SnSr2Ba2S5 [P1, No. 1] (P1 order with 44% unlike pairs) was studied in LDA (remark: doubtful: it includes the strain energy of another functional's geometry), where its energy relative to the Cm order equals -8.194 meV/atom.

Within WC, CoAgNa2Cl6 [P-3m1, No. 164] is found to have a calculated band gap of 0.89 eV.

CsSbH [C2/m] was studied in PET-MAD-S 1.6 (machine-learned potential), where its energy of formation equals -0.34 eV per atom.

CaGe2S3 [I4/mmm, No. 139] was studied in LDA, where its mean electron mass equals 0.12 electron masses.